According to hybrid DFT (HSE06), Sb_Se (site 3 of 4) in HgCd5Se6 in R3, No. 146 (1/12 substitution) has a theoretical max. energy gap near EF of 0.685 eV and a theoretical ε(lowest unoccupied) − ε(highest occupied) of 0.000 eV.
At the SCAN+rVV10 level, a (010)-oriented InScYN3 surface in Pmmn, No. 59 (4.7-Å-thick slab) shows an electron affinity (EA) of 2.25 eV.
According to r2SCAN+rVV10, Hf3Zr2C5 in I4/mmm has a N(E) within ~0.4 eV of EF of 0.131 states/eV per atom.
According to DFT (r2SCAN), neutral V_Hf in Pd6TaHf in P6_3/mmc, No. 194 (simulation box of 48 atoms) has a N(E) within ~0.4 eV of EF of 0.290 states/eV per atom.
At the DFT-PBEsol level, a neutral Ga-on-Sb antisite (site 7 of 7) in In6GaSb7 in P1 (28-atom cell, from the pure elements) shows an E_f of 1.26 eV.
According to DFT (LDA), Sb substituting for P (site 3 of 3) in Ga8P7As in Fmm2 (1 in 14) (remark: doubtful: it includes the strain energy of another functional's geometry) has a ΔE_sub of 1.02 eV.
At the DFT-PBEsol level, Nb6TeS in Pm-3, No. 200 shows an incompressibility of 179 GPa.
According to DFT-PBEsol, a (001)-oriented WSc surface in P4/nmm, No. 129 (7.5-Å-thick slab) has a γ_surf of 0.84 J m⁻².
According to DFT-PBEsol, Mo6Ta5Hf in Immm, No. 71 has an incompressibility of 233 GPa.
According to r2SCAN+SOC, GaTaHfC in P-3m1, No. 164 (remark: doubtful: it includes the strain energy of another functional's geometry) has a formation energy of -0.73 eV/atom.
According to DFT (r2SCAN), neutral V_Ti (site 3 of 4) in Ti7HfN8 in Cmmm, No. 65 (simulation box of 32 atoms) has an average outward displacement of the defect's nearest neighbors of 0.071 Å and a maximum displacement of a host atom from its unrelaxed position of 0.094 Å.
At the DFT-PBEsol level, AgLaBaS3 in P2_1/m, No. 11 shows a vt (polycrystal) of 2.398 km s⁻¹ and an elastic Debye temperature θD of 274.9 K.
According to DFT (r2SCAN), Pb_Fe (site 2 of 2) in Fe2KRbSe4 in C2, No. 5 (1/8 substitution) has a theoretical max. energy gap near EF of 0.667 eV and a theoretical ε(lowest unoccupied) − ε(highest occupied) of 0.667 eV.
At the rVV10 level, a sheet of Hf2ZrS2Se4 in C2/m (2 layers) shows an electron affinity (EA) of 5.23 eV.
According to PBEsol+D3(BJ), P_Te in HgCd2SeTe2 in C2, No. 5 (1/8 substitution) (remark: doubtful: it includes the strain energy of another functional's geometry) has a ΔE_sub of 1.06 eV.
At the optB88-vdW level, the (11-20) surface of TaVB4 in P6/mmm (4.6 Å film) (remark: doubtful: it includes the strain energy of another functional's geometry) shows a γ_surf of 3.07 J m⁻².
According to r2SCAN+rVV10, neutral Ga_Sb (site 4 of 5) in Ga2In4AsSb5 in P3m1, No. 156 (36 atoms per supercell, pure elements as reference) (remark: doubtful) has an E_f of 1.21 eV.
According to DFT (r2SCAN), the (10-10) surface of InAl2P2As in P63mc (10.4 Å film) has an ionization energy of 5.07 eV.
According to r2SCAN+rVV10, neutral V_Te (next to 3 Pb and 3 Sn) in Sn2Pb3MgTe6 in P-1, No. 2 (36 atoms per supercell, pure elements as reference) (remark: doubtful: it includes the strain energy of another functional's geometry) has an E_f of 2.39 eV.
According to HSEsol, neutral B_i in Nb3Ti5C4 in Cm, No. 8 (simulation box of 24 atoms) has a N(E) within ~0.4 eV of EF of 0.381 states/eV per atom.
According to r2SCANh, a vanadium atom occupying a Ta lattice site in thoreaulite (SnTa2O6) (dopant: V, 12.5%) has a theoretical max. energy gap near EF of 1.816 eV and a theoretical ε(lowest unoccupied) − ε(highest occupied) of 1.816 eV.
According to r2SCAN+SOC, Ca_Ti in AlB2-type TiB2 in P6/mmm, No. 191 (1/8 substitution) has a ΔE_sub of 4.18 eV.
At the hybrid DFT (HSE06) level, N_O (site 4 of 5) in Nb3NaO8 in Pmmn, No. 59 (1/32 substitution) shows a theoretical max. energy gap near EF of 2.912 eV, a theoretical ε(lowest unoccupied) − ε(highest occupied) of 2.912 eV, a net μ_spin per cell of 1 μB and a maximum local spin moment of 0.706 μB.
According to r2SCAN+rVV10, Sb_Te (site 3 of 6) in Zn3Cd4SeTe6 in R3m, No. 160 (1/18 substitution) (remark: doubtful: it includes the strain energy of another functional's geometry) has a ΔE_sub of 1.67 eV.
At the DFT-PBEsol level, mu-phase Ni7Ta6 (remark: without LO-TO splitting) shows a maximum zone-center phonon frequency (no LO-TO splitting) of 355 cm-1.
At the DFT-PBEsol level, neutral C_Si (site 5 of 7) in Sn2Si7C in R3m, No. 160 (simulation box of 40 atoms) shows a N(E) within ~0.4 eV of EF of 0.136 states/eV per atom.
According to MACE-MPA-0 (machine-learned potential), AgCuIn2Se2Te2 in C2 has a formation energy of -0.37 eV/atom.
According to DFT-PBEsol, BiPtCe in F-43m, No. 216 has an average volume per atom of 25.8 Å3/atom.
According to r2SCAN+D3(BJ), Cd_Bi in skippenite (Bi2Se2Te) in R-3m, No. 166 (1/14 substitution) has a ΔE_sub of 0.30 eV.
At the DFT (r2SCAN) level, neutral V_Si (site 2 of 3) in AlFe4Si3 in P4/mmm, No. 123 (simulation box of 32 atoms) shows a N(E) within ~0.4 eV of EF of 0.764 states/eV per atom.
At the r2SCAN+SOC level, a (100)-oriented Ir5V surface in Cmmm, No. 65 (5.7-Å-thick slab) (remark: doubtful: it includes the strain energy of another functional's geometry) shows a γ_surf of 3.39 J m⁻².
At the DFT (LDA) level, PtPdSe4 in P2_1/c, No. 14 (remark: doubtful: it includes the strain energy of another functional's geometry) shows a ΔH_mix relative to PdSe2 (Pbca) and PtSe2 (Pbca) of -3.105 meV per atom.